Calculated properties

V_O + 2F defect close to the orthorhombic HfO2(100)/amorphous SiO2 interface, at a depth of 0.7 Å in orthorhombic HfO2, measured from interface 1; HISS (remark: one site in one model; includes a wider rearrangement of the stack; not checked against measurements); total energy gain from adding 2 free F atoms, charge state +1 throughout 9.02 eV; total energy gain from adding 2 free F atoms, charge state 0 throughout 12.15 eV
O vacancy decorated with 2 F atoms near the amorphous SiO2/amorphous InGaZnO4 interface, at a depth of 5.6 Å in amorphous SiO2 from interface 1; HSE06 hybrid DFT (remark: one site in one model; a lower state of another sort isn't counted; not checked against measurements); total energy gain from adding 2 free F atoms, with the Fermi level in the middle of the gap of amorphous InGaZnO4 5.70 eV; E_bind(2 F) referenced to free atoms, positive for binding, at EF = EC of a-InGaZnO4 8.19 eV
an O vacancy with added 2 F near the interface of Si4O5N2 on Si(001), 4.7 Å into the amorphous Si4O5N2 from interface 1; HSE06 hybrid DFT (remark: one site in one model; the defect moves or rebonds away from this site; its rebonding leaves an atom further out short of a bond; its depth differs with its charge; not checked against measurements); dissociation energy into 2 free F atoms, Fermi level at the VBM of Si 12.08 eV